Calculated properties

Cd4TeSeS2 (I-42m), Fe on Cd's site, in the growth that favours it most; r²SCAN+rVV10 with HSE06 band edges; formation energy with Fermi level at valence band top (charge +1): -0.32 eV; formation energy with Fermi level at valence band top (charge 0): 0.43 eV; formation energy with Fermi level at valence band top (charge -1): 2.68 eV
4H-SiC, fluorine-germanium pair (F_i–Ge_Si); HSE06 hybrid DFT; net spin moment (charge +1): 0 μB; net spin moment (charge -1): 0 μB
Cd2SeS (P3m1), Cd vacancy, site 1b at 1/3 2/3 0.48, in the growth that favours it most; r²SCAN+rVV10 with HSE06 band edges (remark: further charges may be stable); formation energy with Fermi level in mid gap: 1.74 eV
barium palladium silicide BaPdSi2 (Pmmn, orthorhombic), (001) face, terminated by Ba over 2 Si; r2SCAN meta-GGA; work function: 1.28 eV
clathrate-I Na4Si23, (110) face, terminated by 2 Si over 2 Si and Si; r2SCAN meta-GGA; work function: 4.05 eV
barium gallium oxide Ba2Ga6O11 (Pnnm, orthorhombic), potassium at the barium position (K_Ba), 4g (0.03, 0.15, 0), in the defect's most favourable growth limit; r²SCAN with HSE06 band edges (remark: further charges may be stable); formation energy with Fermi level at valence band top (charge +1): 2.16 eV; formation energy with Fermi level at valence band top (charge 0): 1.27 eV; formation energy with Fermi level at valence band top (charge -1): 2.48 eV
strontium tantalum oxide Sr4Ta2O9 (P6_3/m, hexagonal); r2SCAN meta-GGA; calculated least direct gap: 4.95 eV; calculated band gap with spin-orbit coupling: 4.85 eV [experimental value: Sr4Ta2O9 (cubic): band gap 4.81 eV (powder)]
Sc3In3ZrSe8 (R-3m), Sc vacancy, in the growth that favours it most; r²SCAN+rVV10 with HSE06 band edges (remark: further charges may be stable); formation energy with Fermi level in mid gap: 0.71 eV
Bi2GeS4 (Pnma), (011) surface, ending in S over BiS, from the bulk band edges; HSE06 hybrid DFT; electron affinity: 4.14 eV
Bi-II, Mn at infinite dilution; r²SCAN+rVV10 (remark: it replaces Bi); heat of solution from its element: 0.68 eV; change of volume: -11.2 Å³ per solute atom; solute moment: 4.3 μB
LiTiF5 (C2/c), Mg on Li's site; r²SCAN with HSE06 band edges (remark: further charges may be stable); unpaired electrons (charge +1): 0.00; unpaired electrons (charge 0): 1
NiAs-type AuSn, neutral gold vacancy (V_Au), Au-rich conditions; r2SCAN meta-GGA; unrelaxed formation energy: 0.76 eV
silver niobium sulfide Ag3NbS4 (P-43m, cubic), antisite silver on the niobium sublattice (Ag_Nb), growth conditions most conducive to defect formation; r²SCAN+rVV10 with HSE06 band edges (remark: further charges may be stable); formation energy with Fermi level at valence band top (charge +2): 2.87 eV; formation energy with Fermi level at valence band top (charge +1): 2.88 eV; formation energy with Fermi level at valence band top (charge 0): 3.08 eV; formation energy with Fermi level at valence band top (charge -1): 3.87 eV; formation energy with Fermi level at valence band top (charge -2): 5.76 eV; formation energy with Fermi level at valence band top (charge -3): 8.00 eV
magnesium platinum silicide Mg2PtSi (P6_3/mmc, hexagonal), (10-11) face, terminated by Mg over MgSi; r2SCAN meta-GGA; work function: 3.37 eV
hafnium zirconium oxide HfZrO4 (I4_1md, tetragonal), (001) face, terminated by 2 O over HfZr, from the bulk band edges; r2SCAN meta-GGA; electron affinity: 3.44 eV
strontium titanium oxide Sr4Ti4O11 (Amm2, orthorhombic); r2SCAN meta-GGA; formation energy: -3.32 eV per atom
alpha-quartz SiO2 (P3221), Mg on Si's site next to interstitial F; HSE06 hybrid DFT (remark: Mg_Si–F_i(-3) may not be converged; Mg_Si–F_i can rearrange into a lower defect; shallow levels aren't counted); lowest stable charge: -3 e
TaMn2B4 (Immm), (001) surface, ending in Mn over B; r2SCAN meta-GGA; surface energy: 2.19 J/m²
V8O15 (P-1), (001) surface, ending in O over V2O, O and O; r2SCAN meta-GGA; tensile surface stress averaged over directions: 1.5 N/m
quartz-type BAsO4 (P3_121, trigonal), interstitial hydrogen (H_i); HSE06 hybrid DFT; transition level above valence band (+1/-1): 4.02 eV; transition level below conduction band (+1/-1): 2.54 eV
Sr2BiV3O11 (P-1), Mn on V's site, site 2i at 0.14 0.11 0.84; r²SCAN with HSE06 band edges; unpaired electrons (charge +2): 0.00; unpaired electrons (charge +1): 1; unpaired electrons (charge 0): 2; unpaired electrons (charge -1): 3; unpaired electrons (charge -2): 4
9R-BaRuO3 (R-3m), (10-14) surface, ending in Ru over 2 O, from the bulk band edges; r2SCAN meta-GGA; ionization potential: 4.44 eV
Al2Sn(BO3)2F2 (I4_1/amd, tetragonal), nitrogen at the oxygen position (N_O), 16h position, fractional coordinates 0, 0.01, 0.88, optimal growth conditions for forming this defect; r²SCAN with HSE06 band edges (remark: further charges may be stable); formation energy with Fermi level at valence band top (charge 0): 2.36 eV; formation energy with Fermi level at valence band top (charge -1): 4.53 eV
baddeleyite (ZrO2), vacancy-germanium pair (V_Zr–Ge_Zr); HSE06 hybrid DFT (remark: the host may rearrange around Ge_Zr–v_Zr(0)); metastable transition level above valence band (0/-1): 2.04 eV; metastable transition level below conduction band (0/-1): 3.17 eV
tantalum silicide Ta3Si2 (P4/mbm, tetragonal), (100) face, terminated by Si over Ta; r2SCAN meta-GGA; work function: 4.35 eV
Sc6WO12 (R-3), interstitial W; HSE06 hybrid DFT (remark: further charges may be stable); transition level above valence band (+3/+2): 3.21 eV; transition level below conduction band (+3/+2): 1.44 eV; transition level above valence band (+2/+1): 3.94 eV; transition level below conduction band (+2/+1): 0.72 eV; transition level above valence band (+1/0): 3.96 eV; transition level below conduction band (+1/0): 0.70 eV
Sr6Bi3O2 (I4/mmm), (101) surface, ending in Sr over O; r²SCAN+rVV10; tensile surface stress averaged over directions: 0.6 N/m
intermetallic Ti2Cu3 (P4/nmm, tetragonal), (100) face, terminated by Ti2Cu3 over Ti2Cu3; r2SCAN meta-GGA; tensile surface stress averaged over directions: 1.8 N/m
nickel platinum fluoride NiPtF6 (R-3, rhombohedral), (01-12) face, terminated by half a layer of F over 2 F and NiPt, from the bulk band edges; r²SCAN+U; ionization potential: 8.99 eV
SnGeO4 (I4_1md, tetragonal), antisite germanium on the tin sublattice (Ge_Sn); r²SCAN with HSE06 band edges; transition level above valence band (+1/0): 0.38 eV; transition level below conduction band (+1/0): 2.68 eV
BaCa(CO3)2 (P21/m), Tb on Ca's site; r²SCAN with HSE06 band edges (remark: 4f levels left out); transition level above valence band (+1/-1): 4.94 eV; transition level below conduction band (+1/-1): 1.78 eV; transition level above valence band (-1/-2): 5.71 eV; transition level below conduction band (-1/-2): 1.01 eV; transition level above valence band (-2/-3): 5.99 eV; transition level below conduction band (-2/-3): 0.73 eV
Mg2HgCdS4 (I-42m), Al on Mg's site; HSE06 hybrid DFT; transition level above valence band (+1/0): 2.55 eV; transition level below conduction band (+1/0): 0.04 eV